{"compound": "GaRe2Ti3", "space_group": "P4/mmm", "method": "PBEsol+DMFT at 600 K with a fixed double counting, paramagnetic", "theoretical paramagnetic-phase band gap from dynamical mean-field theory [eV]": 0.0, "DMFT quasiparticle mass enhancement m*/mb": 1.09, "DMFT Sommerfeld coefficient Cel/T per formula unit [mJ/(mol K²)]": 11.0, "DMFT local moment μ_loc (instantaneous) [μ_B]": 1.594, "long-time μ_loc (DMFT) [μ_B]": 0.09}